DFT results

CuAl₂AsSe₂ (space group I-4m2, #119)
functional: vdW-DF2
hole mass (harmonic mean over directions): 0.334 m_e

Cs₃BiTe₃ (space group R3m, #160)
functional: GGA-PBEsol
hole mass (harmonic mean over directions): 1.336 m_e

YVO4 (space group I41/amd)
functional: r²SCAN
remark: doubtful
hole mass (harmonic mean over directions): 4.208 m_e

Sb₂SSe₂ (space group R3m, #160)
functional: LDA
hole mass (harmonic mean over directions): 0.393 m_e

orthorhombic AgGaS₂
functional: GGA-PBEsol
hole mass (harmonic mean over directions): 0.382 m_e

AlCl₃ (space group R-3, #148)
functional: optB88-vdW
remark: doubtful
hole mass (harmonic mean over directions): 2.975 m_e

Ca₂TeCl₂ (space group P-3m1, #164)
functional: vdW-DF3-opt2
remark: doubtful
hole mass (harmonic mean over directions): 0.601 m_e

ordered Ba₀.₅Sr₂.₅SnTe₄ (space group Amm2, #38)
functional: GGA-PBEsol
hole mass (harmonic mean over directions): 0.374 m_e
energy of mixing from Ba3SnTe4 and Sr3SnTe4 in the Pmm2 structure: 6.230 meV/atom

BaMgO2 (space group Pnma)
functional: r²SCAN
hole mass (harmonic mean over directions): 1.452 m_e
shear modulus (Hill average): 45.27 GPa
Young's modulus (Hill average): 117.1 GPa
Poisson's ratio (Hill average): 0.293
longitudinal speed of sound in a polycrystal: 5.501 km/s

Nb₄Co₃IrPb₄ (space group P-43m, #215)
functional: GGA-PBEsol
remark: doubtful
hole mass (harmonic mean over directions): 1.310 m_e

Sc₅AgSe₄S₄ (space group Imm2, #44)
functional: N12
hole mass (harmonic mean over directions): 1.093 m_e
energy of mixing from Sc5AgS8 and Sc5AgSe8 in the F-43m structure: 4.290 meV/atom

ScSCl (space group Pmmn, #59), nanosheet, 2 layers
functional: TASK
hole mass (harmonic mean over directions): 0.516 m_e